amorphous InGaZnO4 with 6.9 OH per nm², band of the bend of OH bonded to Ga and In (the higher in wavenumber of 2 such; one mode per cell) at the reacting site after the step O-GaMe2* + H2O → O-GaMe(OH)* + CH4 (earlier: GaMe3 binds at O-H and loses Me as CH4), 1.2 nm² cell by r²SCAN+rVV10 (remark: such values missed their lab check in r2SCAN+rVV10; one small patch, and a learned potential made the glass; the product may have lower forms) -> harmonic wavenumber 1017 cm-1, harmonic wavenumber with D in place of H 761 cm-1
Q³ α-cristobalite SiO2(101) surface (4.9 SiOH nm⁻²), band of the symmetric Si-C stretch of CH3 bonded to Si (mixed with the symmetric Si-O stretch of O bonded to two Si; one mode per cell) at the reacting site before the step O-SiMe3* + Sn(NMe2)4 → O-Sn(NMe2)3* + SiMe3(NMe2) (earlier: SiMe3(NMe2) binds at O-H and loses NMe2 as HNMe2), simulation cell of 1.6 nm² by DFT (PBEsol) (remark: such values missed their lab check in r2SCAN+rVV10; less sure, as it couples to atoms that were held) -> harmonic wavenumber 586 cm-1
gaseous IF5, name: iodine pentafluoride by binary-encounter-Bethe (BEB) theory on G0W0 levels//ωB97X-D3(BJ) (remark: not checked against measurements) -> total electron-impact ionization cross section at 200 eV 8.72 Å², total electron-impact ionization cross section at 500 eV 5.77 Å², total electron-impact ionization cross section at 1000 eV 3.67 Å²
O-deficient site (V_O) with added N close to the a-Al2O3/a-InGaZnO4 interface, 0.4 Å into the a-Al2O3 from interface 2 by HISS (remark: one site in one model; includes a wider rearrangement of the stack; a lower state of another sort isn't counted; an unsure charge correction; a lower structure may be missing; not checked against measurements) -> binding energy (positive if bound) relative to a free N atom (Fermi level at the VBM of amorphous InGaZnO4) 8.51 eV
Co(acac)3 adsorbed on Co/Si-terminated CoSi(100) precovered with 5.1 Cl per nm², 1.56 nm² cell, acac: acetylacetonate by RPBE//rev-vdW-DF2 (remark: the same calculation in rev-vdW-DF2 missed its lab check on clean surfaces; it binds differently on the clean surface) -> change in adsorption energy from the clean surface (positive if weaker) -0.43 eV
C(110):H diamond, neutral As atom on C's site, surface supercell of 1.07 nm² by HSE06-D3(BJ)//r²SCAN+rVV10 (remark: r2SCAN+rVV10 missed its lab check; a carrier lies partly on the slab's underside; includes a rearrangement of the surface; its electronic state is in doubt) -> segregation energy from the fifth atomic layer to the top atomic layer (negative if favourable) -3.72 eV
MgZn3Se4 (space group P-43m), Mo on Zn's site, an ordered alloy by hybrid DFT (HSE06) -> highest stable charge 2 e
m-hafnium oxide, magnesium–tungsten defect pair (MgHf–WHf), charge -2, spin 1, about C1 symmetry, nucleus: Hf with 7 O at 2.04 to 2.24 Å, 3.42 Å from the atom with the most spin by DD-PBE0 on HSE06 geometries -> net spin on the atom (in its Voronoi cell) 0.003 electrons
Al-terminated NiAl(100) with one Ni atom 1.4 Å below the surface replaced by Ti by rev-vdW-DF2 (remark: metastable, as a structure with a displaced host atom lies lower) -> height of Ti above the clean surface's top atoms -1.06 Å, displacement of Ti from the lattice site 0.30 Å, distance from Ti to the nearest Al 2.59 Å, distance from Ti to the nearest Ni 2.66 Å, Bader charge of Ti 0.79 e, largest displacement of a host atom 0.37 Å
2H-MoTe2 (P63/mmc) containing 1.6×10²¹ cm⁻³ substitutional Re_Mo defects (12.5% of Mo sites), bulk layered crystal, periodic array of neutral dopants, at the undoped r2SCAN+rVV10 lattice, site symmetry mm2 by r²SCAN+rVV10 (remark: not checked against measurements; another form is close in energy, and other methods may prefer it) -> mean nearest-neighbor distance of Re 2.700 Å, shortest nearest-neighbor distance of Re 2.662 Å, longest nearest-neighbor distance of Re 2.719 Å, displacement of Re from the lattice site 0.23 Å, magnetic moment per dopant 0.99 μB, mean nearest-neighbor distance of the replaced atom in the undoped host 2.722 Å
gaseous carbon monoxide (CO), O atom (bonded to C), free molecule by all-electron r²SCAN ΔSCF on r²SCAN+rVV10 geometries -> core-level O 1s binding-energy shift (relative to O bonded to 2 H in gaseous H2O) 2.75 eV
Mo3Si growth on the Si-terminated Mo3Si(110) surface by thermal ALD with sequential pulses of Mo(N(CH3)2)4 and then SiH4, doses: 10 Pa for 2 s then 100 Pa for 10 s, with 5 s purges by a mean-field microkinetic model on r²SCAN+rVV10//rev-vdW-DF2 (worse than guessing on published processes) (remark: this model missed its lab check; growth from the precursor alone may be false; the model has no sink for the precursor's carbon, so any that stays limits growth; saturation is unsure, as dense layers rebuild the surface; unlimited, CVD-like growth from an endless supply of gas, off the film's composition, with solid C favoured; the precursor alone deposits more if its residues can form a compound; not yet steady) -> net Mo growth per cycle (400 °C) 0.18 atoms/nm², net Si growth per cycle (400 °C) 0.35 atoms/nm²